Q: What does DFT-r2SCAN give for Mg2BaS3 (space group #71)?
A: The mean longitudinal optical phonon energy is 35 meV.

Task: estimate the r2SCAN+SOC result for holes in BaTa2N4 (space group Cc).
Answer: thermoelectric power at 300 K and a carrier density of 1e+18 cm⁻³ 665 μV K⁻¹, thermoelectric power at 300 K and a carrier density of 1e+19 cm⁻³ 467 μV K⁻¹, thermoelectric power at 300 K and a carrier density of 1e+20 cm⁻³ 272 μV K⁻¹ and thermoelectric power at 300 K and a carrier density of 1e+21 cm⁻³ 100 μV K⁻¹

Q: What does DFT-r2SCAN give for Pt4ZrHf2Sb4 (space group #121)?
A: The constant-volume specific heat (Cv, 298 K) is 0.154 J/g·K.

Q: What does DFT-r2SCAN give for AlBiO3 (space group #99)?
A: The Psp is 139 μC/cm², the ferroelectric switching barrier (upper bound) is 73.0 meV per atom, the upper bound on the polar well depth is 73.0 meV per atom, the ideal polarisation reversal field (upper limit) is 15.8 MV/cm and the total-energy difference E(nonpolar reference) − E(polar) is 73.0 meV per atom.